First-principles data

[transition-state theory on optB88-vdW//r²SCAN+rVV10] amorphous SiO2 surface bearing 4.1 OH groups per nm², reaction Ru(tmm)(CO)3 → Ru(tmm)(CO)2* + CO (Ru(tmm)(CO)3 = tricarbonyl(trimethylenemethane)ruthenium) at a full inhibitor layer of benzotriazole (bound by benzotriazole + OH* → C6H4N3* + H2O; 2.1 per nm²), supercell area 1.45 nm², p_gas = 10 Pa (remark: not checked against measurements; an unconfirmed saddle; one patch of a glass that a learned potential made; the slab has a lower form; with estimated vibrations): log10 of the forward rate constant from the adsorbed state (s⁻¹) at 250 °C = -9.4
[transition-state theory on ωB97M-V//r²SCAN+rVV10] amorphous HfO2 with 6.7 OH per nm², reaction O-[C3H9Si]* + Hf(NMe2)4 → O-Hf(NMe2)3* + [C3H9Si]NMe2 (Hf(NMe2)4 = tetrakis(dimethylamido)hafnium) at a full inhibitor layer of chlorotrimethylsilane (bound by SiMe3Cl + H* → SiC3H9* + HCl; 2.5 per nm²), less one molecule per cell,, 1.19 nm² cell, gas at 10 Pa (remark: not checked against measurements; from a constrained structure, not a true saddle; one patch of a glass that a learned potential made; other bonds change too; with estimated vibrations): log10 of the forward rate constant from the adsorbed state (s⁻¹) at 250 °C = -1.3
[transition-state theory on rev-vdW-DF2//r²SCAN+rVV10] amorphous Al2O3 surface bearing 7.2 OH groups per nm², reaction HBpin → B(pin)* + H* (HBpin = pinacolborane), supercell area 1.11 nm², p_gas = 10 Pa (remark: this method missed its lab check on sticking probabilities; includes a surface proton's move; one patch of a glass that a learned potential made; the slab has a lower form; with estimated vibrations): log10 of the forward rate constant from the adsorbed state (s⁻¹) at 250 °C = 5.8
[transition-state theory on rev-vdW-DF2//r²SCAN+rVV10] amorphous Si3N4 with 4.3 NH2 and 4.3 NH per nm², reaction Mo(CO)6 → MoC6O6(NH2)* (in which the surface's Si-N bond parts, with what it took from the surface in brackets) at a full inhibitor layer of CF3COOH (bound by CF3COOH + NH2* → C2O2F3* + NH3; 3.4 per nm²), 1.16 nm² cell, gas at 10 Pa (remark: not checked against measurements; its edge-sharing tetrahedra may be unusually reactive; one patch of a glass that a learned potential made; the slab has a lower form; with estimated vibrations): log10 of the forward rate constant from the adsorbed state (s⁻¹) at 250 °C = -9.5
[transition-state theory on optB88-vdW//r²SCAN+rVV10] Ru (0001), bare, reaction BuPO3H2 → C4H10O3P* + H* (by C-H scission; BuPO3H2 = butylphosphonic acid), supercell area 1.01 nm², p_gas = 10 Pa (remark: r2SCAN+rVV10 missed its lab check on sticking probabilities; crowded by its periodic images; with estimated vibrations): log10 of the forward rate constant from the adsorbed state (s⁻¹) at 250 °C = 5.9
[transition-state theory on optB88-vdW//r²SCAN+rVV10] hydrogen-passivated Si0.5Ge0.5(100)-(2×1) surface with a single H on every dimer atom, reaction Ge-H* + Ge2H6 → Ge-GeH3* + GeH4, supercell area 1.22 nm², p_gas = 10 Pa (remark: r2SCAN+rVV10 missed its lab check on sticking probabilities; one random arrangement of the alloy; with estimated vibrations): log10 of the forward rate constant from the adsorbed state (s⁻¹) at 250 °C = -6.4
[transition-state theory on optB88-vdW//r²SCAN+rVV10] W (110), bare, reaction [C2H3O2]* + Hf(OtBu)4 → OtBu* + [C2H3O2]Hf(OtBu)3* (Hf(OtBu)4 = tetrakis(tert-butoxo)hafnium) at a full inhibitor layer of acetic acid (bound by AcOH → C2H3O2* + ½ H2; 7.4 per nm²), less one molecule per cell,, supercell area 1.48 nm², p_gas = 10 Pa (remark: not checked against measurements; from a constrained structure, not a true saddle; with estimated vibrations): log10 of the forward rate constant from the adsorbed state (s⁻¹) at 250 °C = -52.1
[transition-state theory on rev-vdW-DF2//r²SCAN+rVV10] a-WO3 surface (4.1 OH nm⁻²) representing the native oxide of tungsten, reaction MoO2Cl2 → MoO2Cl* + Cl*, supercell area 1.46 nm², p_gas = 10 Pa (remark: this method missed its lab check on sticking probabilities; one patch of a glass that a learned potential made; the saddle may be that of another motion; with estimated vibrations): log10 of the forward rate constant from the adsorbed state (s⁻¹) at 250 °C = 10.1
[transition-state theory on rev-vdW-DF2//r²SCAN+rVV10] Mo (110), bare, reaction [C5H7O2]* + Mo(PhEt)2 → [C5H7O2]Mo(PhEt)* + PhEt (Mo(PhEt)2 = bis(ethylbenzene)molybdenum) at a full inhibitor layer of acetylacetone (enol) (bound by Hacac → C5H7O2* + ½ H2; 3.3 per nm²), less one molecule per cell,, supercell area 1.54 nm², p_gas = 10 Pa (remark: not checked against measurements; an upper limit; from a constrained structure, not a true saddle; with estimated vibrations): log10 of the forward rate constant from the adsorbed state (s⁻¹) at 250 °C = -5.0
[transition-state theory on rev-vdW-DF2//r²SCAN+rVV10] Si(100)-(2×1) with H-Si-Si-H surface dimers (one H per dimer atom), reaction Si-H* + HfCp(OMe)3 → Si-Hf(C5H5)(OMe)2* + MeOH (HfCp(OMe)3 = (cyclopentadienyl)trimethoxohafnium), supercell area 1.18 nm², p_gas = 10 Pa (remark: this method missed its lab check on sticking probabilities; with estimated vibrations): log10 of the forward rate constant from the adsorbed state (s⁻¹) at 250 °C = 0.4
[transition-state theory on rev-vdW-DF2//r²SCAN+rVV10] AlN(0001) with three NH2 and one NH3 per four surface Al atoms, reaction N-H* + Ru(C6H6)(chd) → N-Ru(C6H6)(chd·H)* (Ru(C6H6)(chd) = (benzene)(1,3-cyclohexadiene)ruthenium), supercell area 1.00 nm², p_gas = 10 Pa (remark: this method missed its lab check on sticking probabilities; a lower path may exist; the polar slab has an unscreened field): log10 of the forward rate constant from the adsorbed state (s⁻¹) at 250 °C = -10.5
[transition-state theory on optB88-vdW//r²SCAN+rVV10] Cu2O(100) with a bridging OH density of 5.6 nm⁻², as a model of the native oxide on Cu, reaction HfCp(OMe)3 → Hf(C5H5)(OMe)2* + OMe* (with one of the surface's OH pulled off it and onto the Hf, so that the unit has no bond to the surface; HfCp(OMe)3 = (cyclopentadienyl)trimethoxohafnium), supercell area 1.43 nm², p_gas = 10 Pa (remark: r2SCAN+rVV10 missed its lab check on sticking probabilities; with estimated vibrations): log10 of the forward rate constant from the adsorbed state (s⁻¹) at 250 °C = 8.8
[transition-state theory on HSE06-D3(BJ)//r²SCAN+rVV10] amorphous Si2N2O substrate exposing 1.7 NH2, 3.4 OH and 3.4 NH sites per square nanometer, reaction aniline → NHPh* + H* (by N-H scission, opening one of the surface's Si-N bonds), supercell area 1.18 nm², p_gas = 10 Pa (remark: r2SCAN+rVV10 missed its lab check on sticking probabilities; its edge-sharing tetrahedra may be unusually reactive; one patch of a glass that a learned potential made; the slab has a lower form; with estimated vibrations): log10 of the forward rate constant from the adsorbed state (s⁻¹) at 250 °C = -4.1
[transition-state theory on optB88-vdW//r²SCAN+rVV10] clean TiN (100) facet, reaction BuCCH → C6H9* + H* (by C-H scission, with the H going to the surface's N; BuCCH = 1-hexyne), supercell area 1.16 nm², p_gas = 10 Pa (remark: r2SCAN+rVV10 missed its lab check on sticking probabilities; with estimated vibrations): log10 of the forward rate constant from the adsorbed state (s⁻¹) at 250 °C = 3.4